Simulation summary

α-cristobalite SiO2(101) surface with 4.9 single silanol groups per nm², band of the O-H stretch of OH bonded to Hf (the 2nd highest in wavenumber of 3 such; one mode per cell) at the reacting site after the step O-HfCl(OH)2* + H2O → O-Hf(OH)3* + HCl (earlier: HfCl4 binds at O-H and loses Cl as HCl, then H2O replaces the grafted group's Cl with OH, releasing HCl (twice)), 1.6 nm² cell / PBEsol (remark: such values missed their lab check in r2SCAN+rVV10; the product may have lower forms) / harmonic frequency: 3752 1/cm
bare Ru(0001), band of the antisymmetric C-H stretch of CH2 bonded to N and Ru (one mode per cell) at the reacting site after the step NMe2* → MeN=CH2* + H* (earlier: NMe2 is adsorbed alone), 1.0 nm² cell / PBEsol (remark: such values missed their lab check in r2SCAN+rVV10; the product may have lower forms) / harmonic frequency: 2937 1/cm
bare Mo(110), band of the antisymmetric C-H stretch of CH3 bonded to three Mo (the higher in wavenumber of 2 such; one mode per cell) at the reacting site after the step AlMe3 → AlMe2* + Me*, 1.1 nm² cell / PBEsol (remark: such values missed their lab check in r2SCAN+rVV10; the product may have lower forms) / harmonic frequency: 2734 1/cm
cubic yttrium oxide (space group Ia-3), yttrium-site zirconium next to an oxygen self-interstitial, charge -1, C1 symmetry, local vibrational mode: the highest of 3, mainly a stretch of Zr-O / RPBE at r2SCAN's lattice (remark: its lab check passed, but had no case like this) / harmonic vibrational frequency: 665 1/cm
amorphous InGaZnO4 with 6.9 OH per nm², band of the bend of OH bonded to Ga and W (the higher in wavenumber of 2 such; one mode per cell) at the reacting site before the step O-H* + O-WF5* → (O)2WF4* + HF (earlier: WF6 binds at O-H and loses F as HF), 1.2 nm² cell / rev-vdW-DF2 (remark: such values missed their lab check in r2SCAN+rVV10; one small patch, and a learned potential made the glass) / harmonic frequency: 917 1/cm
(0001) surface of β-Si3N4 bearing 6.0 NH2 and 6.0 NH per square nanometer, band of the symmetric N-H stretch of weakly hydrogen-bonded NH2 bonded to Si (4 modes per cell) at the reacting site before the step Ru(chd)(CO)3 → Ru(chd)(CO)2* + CO (chd = 1,3-cyclohexadiene), 1.5 nm² cell / r2SCAN+rVV10 (remark: such values missed their lab check in r2SCAN+rVV10) / harmonic vibrational frequency (intensity-weighted average): 3498 1/cm / vibrational wavenumber in the harmonic approximation with hydrogen exchanged for deuterium: 2529 1/cm
hexagonal lanthanum oxide, lanthanum-site aluminum next to lanthanum-site hafnium, charge -1, C1 symmetry, local vibrational mode: the 3rd highest of 4 found about its light atoms, mostly of atoms other than the defect's Al / r2SCAN (remark: its lab check passed, but had no case like this) / harmonic vibrational frequency: 661 1/cm
pristine Si(001)(2×1), gain peak (mostly the O-H stretch of OH bonded to Ge) in the infrared difference spectrum (after less before, reacting groups only, field normal to the surface, 20 cm-1 line width) of the step H2O(g) → OH* + H* (at neighbouring atoms of two dimers in one row (bare Ge and bare Ge)), 2.4 nm² cell / r2SCAN+rVV10 (remark: the product may have lower forms) / harmonic frequency: 3776 1/cm